Calculated properties

## molybdenum sesquioxide in #167
r2SCAN+DMFT on the frontier bands at 600 K results
z component of the instantaneous local moment in frontier-band DMFT: 2.81 μ_B

## LuVO3 perovskite
r2SCAN+DMFT on the frontier bands at 600 K results
z component of the instantaneous local moment in frontier-band DMFT: 1.99 μ_B

## Cs4CrSe4 in #137
r2SCAN+DMFT on the frontier bands at 600 K results
z component of the instantaneous local moment in frontier-band DMFT: 2 μ_B

## YMoO3 in #62
r2SCAN+DMFT on the frontier bands at 600 K results
z component of the instantaneous local moment in frontier-band DMFT: 2.96 μ_B